DFT results

When an O atom (bonded to 4 In; 2.74 Å from the defect) at an O vacancy holding two H (charge +2; as one H on metal and a hydroxyl; the missing O was bonded to 4 In; nearest metals In at 2.0 Å, In at 2.3 Å, In at 2.4 Å, In at 2.9 Å and In at 4.0 Å) in amorphous In2O3 is calculated with DFT (r2SCAN) (remark: not checked against measurements; a learned potential made the glass; without the cell's charged background, about 0.2 eV higher per unit of positive charge; with the core hole its sign may differ), the initial-state O 1s core-level binding energy shift relative to the O average in the defect-free film is 0.93 eV and the initial-state contribution to the O 1s binding energy shift, referenced to the same atom with no defect present is 0.19 eV.

When an O atom (bonded to 1 In, 2 Ga and 1 Zn; 3.72 Å from the defect) at interstitial H (charge +1; as a hydroxyl; nearest metals Zn at 2.3 Å, Zn at 2.5 Å, In at 2.6 Å, In at 2.8 Å and In at 2.8 Å) in non-crystalline In–Ga–Zn oxide with [In]:[Ga]:[Zn] = 3:1:1 is calculated with DFT (r2SCAN) (remark: not checked against measurements; a learned potential made the glass; includes a lasting rearrangement of the glass; without the cell's charged background, about 0.2 eV higher per unit of positive charge; with the core hole its sign may differ), the initial-state O 1s core-level binding energy shift relative to the O average in the defect-free film is 0.56 eV and the initial-state contribution to the O 1s binding energy shift, referenced to the same atom with no defect present is 0.15 eV.

When an O atom (bonded to 3 In and 1 Ga; 3.45 Å from the defect) at an O vacancy (charge +2; the missing O was bonded to 1 In, 2 Ga and 1 Zn; nearest metals In at 1.9 Å, Ga at 2.2 Å, Zn at 2.2 Å, Ga at 2.3 Å and Zn at 2.9 Å) in amorphous In-Ga-Zn oxide (In:Ga:Zn = 2:1:1) is calculated with DFT (r2SCAN) (remark: not checked against measurements; a learned potential made the glass; without the cell's charged background, about 0.2 eV higher per unit of positive charge; with the core hole its sign may differ), the initial-state O 1s core-level binding energy shift relative to the O average in the defect-free film is 1.19 eV and the initial-state contribution to the O 1s binding energy shift, referenced to the same atom with no defect present is 0.10 eV.

We ran DFT (r2SCAN) on an O atom (bonded to 2 In and 2 Ga; to 2 In and 1 Ga without the defect; 3.39 Å from the defect) at an O vacancy (charge +2; the missing O was bonded to 1 In and 2 Ga; nearest metals In at 2.4 Å, Ga at 2.5 Å, Ga at 2.6 Å, Ga at 2.8 Å and Ga at 3.2 Å) in amorphous In-Ga-O with In:Ga = 1:2 (remark: not checked against measurements; a learned potential made the glass; includes a lasting rearrangement of the glass; without the cell's charged background, about 0.2 eV higher per unit of positive charge; with the core hole its sign may differ) and found that its initial-state O 1s core-level binding energy shift relative to the O average in the defect-free film is -0.45 eV and its initial-state contribution to the O 1s binding energy shift, referenced to the same atom with no defect present is 0.35 eV.

When an O atom (bonded to 2 Ga and 1 Zn; to 1 Ga and 2 Zn without the defect; 2.34 Å from the defect) at an O vacancy (charge +2; the missing O was bonded to 2 Ga and 1 Zn; nearest metals Ga at 1.9 Å, Zn at 2.0 Å, Ga at 2.7 Å, Ga at 3.3 Å and Zn at 3.4 Å) in amorphous Ga-Zn oxide (Ga:Zn = 1:1) is calculated with DFT (r2SCAN) (remark: not checked against measurements; a learned potential made the glass; without the cell's charged background, about 0.2 eV higher per unit of positive charge; with the core hole its sign may differ), the initial-state O 1s core-level binding energy shift relative to the O average in the defect-free film is 0.31 eV and the initial-state contribution to the O 1s binding energy shift, referenced to the same atom with no defect present is 0.71 eV.

We ran DFT (r2SCAN) on an O atom (neighbours Ga at 1.99 Å (which has 4 O), In at 2.16 Å (5 O), In at 2.20 Å (5 O), In at 2.28 Å (4 O); 3.99 Å from the defect) at an O vacancy (charge 0; the missing O was bonded to 3 In; nearest metals In at 1.7 Å, In at 2.0 Å, In at 2.2 Å, In at 3.2 Å and In at 3.3 Å) in amorphous In-Ga-O with In:Ga = 2:1 (remark: not checked against measurements; a learned potential made the glass; with the core hole its sign may differ) and found that its initial-state O 1s core-level binding energy shift relative to the O average in the defect-free film is 0.70 eV and its initial-state contribution to the O 1s binding energy shift, referenced to the same atom with no defect present is 0.57 eV.

We ran DFT (r2SCAN) on an O atom (bonded to 2 Ga and 1 Zn; 3.79 Å from the defect) at interstitial H (charge -1; as H on metal; nearest metals Ga at 1.6 Å, Ga at 1.6 Å, Ga at 2.9 Å, Ga at 3.0 Å and Ga at 3.3 Å) in amorphous Ga-Zn-O with Ga:Zn = 5:1 (remark: not checked against measurements; a learned potential made the glass; usually not the lowest form at this charge; without the cell's charged background, about 0.2 eV higher per unit of positive charge; with the core hole its sign may differ) and found that its initial-state O 1s core-level binding energy shift relative to the O average in the defect-free film is -0.09 eV and its initial-state contribution to the O 1s binding energy shift, referenced to the same atom with no defect present is -0.06 eV.

We ran DFT (r2SCAN) on an O atom (bonded to 2 Ga and 1 Zn; 3.24 Å from the defect) at an O vacancy with one H 4.0 Å away (charge -1; as H on metal; the missing O was bonded to 2 In and 1 Ga; the metals nearest to the vacant site are Zn at 1.7 Å, In at 2.0 Å, In at 2.5 Å, Zn at 3.0 Å and Ga at 3.5 Å) in non-crystalline InGaZnO4 formed by cooling at 270 kelvin per picosecond (remark: not checked against measurements; a learned potential made the glass; it may ionize in a larger cell; metals trap two of the electrons, and in HSE06 such forms are almost never as stable as charge +1; without the cell's charged background, about 0.2 eV higher per unit of positive charge; with the core hole its sign may differ) and found that its initial-state O 1s core-level binding energy shift relative to the O average in the defect-free film is -0.13 eV and its initial-state contribution to the O 1s binding energy shift, referenced to the same atom with no defect present is 0.10 eV.